DFT results

According to HSE06 at r²SCAN's lattice, Fe on Ga's site next to interstitial Li in wurtzite GaN [P63mc] (charge 0, Cs symmetry, local vibrational mode: the 2nd highest of 6, mostly of atoms other than the defect's Li) (remark: may lie within the host's longitudinal optical band) has a harmonic wavenumber of 751 1/cm.